Computed values

r2SCAN+rVV10 predicts that the reaction N-H* + MoO2(acac)2 → N-MoO2(acac)* + Hacac (MoO2(acac)2 = bis(acetylacetonato)dioxomolybdenum) at a full inhibitor layer of acetic acid (bound by AcOH + NH2* → C2H3O2* + NH3; 4.3 per nm²) on a-Si3N4 with 4.3 NH2/nm² and 4.3 NH/nm² (lateral cell area: 1.16 nm²) (remark: not checked against measurements; an unconfirmed saddle; its edge-sharing tetrahedra may be unusually reactive; one patch of a glass that a learned potential made; the slab has a lower form) has an apparent barrier (transition state vs. separated reactants) of 0.94 eV, a barrier height measured from the adsorbed state of 1.98 eV and a transition-state energy difference between the inhibited and uninhibited surfaces (inhibited − uninhibited, each at its best site) of 1.43 eV.
r2SCAN+rVV10 predicts that polar Pca2₁ ZrO2 containing Sc on 6.25% of cation sites together with compensating O-site vacancies on 1.56% of O sites (biaxially strained (+2%) (001) film, single Zr30Sc2O63 SQS, coherent polarization reversal by exchange of the polar and nonpolar spacer layers) (remark: not checked against measurements; the path passes a structure below both polar states) has a barrier height for polarization switching of 20.7 meV per formula unit.
harmonic transition-state theory on r2SCAN+rVV10//rev-vdW-DF2 gives the reaction CH3CH2OH* → CH2CH2OH* + H* on W(110) (remark: the same calculation in rev-vdW-DF2 missed its lab check on barriers) a 200 °C forward rate constant, log10(k/s⁻¹) of 6.5, a 300 °C forward rate constant, log10(k/s⁻¹) of 7.4, a 400 °C forward rate constant, log10(k/s⁻¹) of 8.0, a log10 of the backward rate constant in site⁻¹ s⁻¹ at 300 °C and unit coverages of 0.7 and a log10 of the reaction probability per incident gas molecule at 300 °C of -0.1.
rev-vdW-DF2 predicts that the reaction Mo((CH3)3CN)2(N(CH3)2)(NH2)* + H* → Mo((CH3)3CN)2(NH2)* + HN(CH3)2* on Mo/N-terminated β-Mo2N(001) (remark: this method puts whole depositions too far uphill; the program warned about an electronic state) has a reaction energy at infinite separation of the adsorbed species of 0.72 eV.
HSE06 on r2SCAN geometries predicts that a Zn atom (bonded to 4 O; 3.47 Å from the defect) at an O vacancy holding one H (charge -1; as H on metal; the missing O was bonded to 2 Ga and 2 Zn; nearest metals Ga at 1.8 Å, Zn at 2.5 Å, Ga at 2.9 Å, In at 3.3 Å and Zn at 3.5 Å) in low-density a-InGaZnO4 (ρ = 5.24 g/cm³) (remark: such values missed their lab check; a learned potential made the glass; it may ionize in a larger cell; metals trap two of the electrons, and in HSE06 such forms are almost never as stable as charge +1; includes a lasting rearrangement of the glass) has a C_Q(⁶⁷Zn) of -34.3 MHz.
scalar-relativistic PBE0 predicts that the isolated neutral Se–Rb diatomic system (lowest-lying state found, measured from the free-atom dissociation limit) (remark: not checked against measurements) has an E_int at R = 0.7 Å of 629.9 eV, an E_int at R = 0.8 Å of 383.4 eV, an E_int at R = 0.9 Å of 247.3 eV, an E_int at R = 1 Å of 164.8 eV, an E_int at R = 1.1 Å of 111.1 eV and an E_int at R = 1.2 Å of 74.76 eV.
transition-state theory on ωB97M-V//r2SCAN+rVV10 predicts that MoO2Cl2 adsorbed on AlN(0001) with 3/4 ML NH2 and 1/4 ML NH3 on the top-layer Al atoms (1.00 nm² slab cell, gas phase at 10 Pa) (remark: not checked against measurements; includes a surface proton's move; the polar slab has an unscreened field) has a log10 of the equilibrium site occupancy (fraction of sites) by the intact molecule at 250 °C, neglecting reactions of -9.5.
r2SCAN gives the silicon–iron complex (Si_{Ga}–Fe_{Ga}) in wurtzite gallium nitride (P6_3mc) (charge +1, C1 symmetry, local vibrational mode: the 3rd highest of 7) (remark: may lie within the host's longitudinal optical band) a harmonic wavenumber of 772 cm⁻¹ and a wavenumber ν̃ in the harmonic approximation (Si-30 replacing Si-28 on the defect's Si site) of 769 cm⁻¹.
PBE0-D3(BJ)//ωB97X-D3(BJ) gives the gas-phase dissociative electron attachment e⁻ + AlCl(OSiH3) → AlCl⁻ + SiH3O (remark: not checked against measurements) a thermodynamic threshold (T = 0 K) of 3.38 eV.
r2SCAN on r2SCAN+rVV10 geometries predicts that the reaction Si-N + H2S → Si-SH + H-N of one molecule with one Si-N bond in hydrogenated amorphous silicon nitride (SiN:H) with 20% H (modelled as Si44N62H26) (at one 1.79 Å bond picked for a low transition state, for a low product and as typical, with the attacked Si bonded to 1 H and 3 N, and the leaving N to 1 H and 2 Si at angles of 109° and 136° to the bond) (remark: barely checked against measurements; the glass is a bond-switching model; probably about 0.2 eV too low, to judge by coupled cluster on molecules) has an activation energy relative to the molecule's lowest-energy state next to the bond of 0.18 eV.
PBEsol at r2SCAN's lattice predicts that F on O's site next to interstitial H in ZrSiO4 (I41/amd) (charge -1, C1 symmetry) has a H-Si bond distance at the defect site of 1.493 angstrom and a F-Si bond distance at the defect site of 1.970 angstrom.
dielectric-dependent r2SCAN hybrid on r2SCAN geometries predicts that the edge-type threading dislocation in hexagonal zinc oxide (ZnO) (P6_3mc) (Burgers vector 1/3⟨11-20⟩, line along [0001], glide plane (1-100), core structure: 8 ring, dipole array with cores 18 Å apart) (remark: the same calculation in HSE06 missed its lab check) has a highest occupied electronic state referenced to the bulk valence band edge (bulk Eg = 3.36 eV) of 0.20 eV and a LUMO energy above the bulk valence-band edge, with a bulk bandgap of 3.36 eV of 3.27 eV.